DFT results

Within r²SCAN+rVV10, rhombohedral Rb2MgGeCl6 in R-3 is found to have a net magnetization of 0.00 μ_B/atom.